Cu2 Hf3 Ir3 Sb3 Sc2 Sn2(0 1 0) [No. 44]; r2SCAN; surface energy per unit area 1.64 J m⁻²
Y2SnSb [Cmcm]; r2SCAN; calculated band gap 0.00 eV
Ag1 Cd3 Gd1 Hg7 Se8 Te4(1 1 0) [No. 1]; r2SCAN+rVV10; surface energy per unit area 0.29 J m⁻²
Ba5 Nb5 O14 [No. 10]; r2SCAN; modulus of rigidity (G) 90 GPa; E-modulus 227 GPa
Cu1 F8 Nb1(0 0 1) [No. 12]; r2SCAN+rVV10; E_vac − E_VBM (semilocal DFT) 10.34 eV; semi-local DFT electron affinity (EA) 8.37 eV
Cs2Zr9C6Bi2Te2 [R-3]; PBEsol; bulk modulus B 46 GPa
Ir3 Lu1 Sn2 [No. 74]; r2SCAN; calculated band gap 0.00 eV
Hf1 Mn1 O12 Ti4(1 0 0) [No. 65], on: anion; r2SCAN+U; ΔE_H* (anion site) -2.92 eV
C1 Nb1 Ta1 [No. 62]; r2SCAN; formation energy from the elements -0.65 eV/atom
As2 Cs1 Li1 Mn1 [No. 119]; r2SCAN; volume 26.4 Å³ per atom
Hf8 N2 O1(1 0 0) [No. 12]; r2SCAN; surface energy per unit area 2.12 J m⁻²
As1 In1 O6 Si1 [No. 163]; HSE06; calculated direct gap Eg^dir 4.87 eV; calculated electronic band gap Eg with SOC included 4.66 eV
B4 W1 Y1 [No. 55]; r2SCAN; formation energy from the elements -0.64 eV/atom
Ba2 Bi1 C1 [No. 9]; r2SCAN; net magnetization 0.00 Bohr magnetons per atom
Ca1 O3 Ti1 [No. 148]; r2SCAN; density 3.73 g/cm³; E_compound − E_competing phases 49 meV/atom; cohesive energy (E_coh) 6.46 eV/atom [experiment: Ca1 O3 Ti1 (Pnma): density 4 g/cm³]
B15 Cu16 P1 S16 Se16 [No. 1]; r2SCANh; formation energy from the elements -0.31 eV/atom